First-principles data

Crystal  Symmetry  Method  g(EF) [per eV per atom]
SrCuCrTe3  Cmcm  r2SCAN+rVV10  0.17
ScZr₅N₄  C2/m  r2SCAN meta-GGA  0.39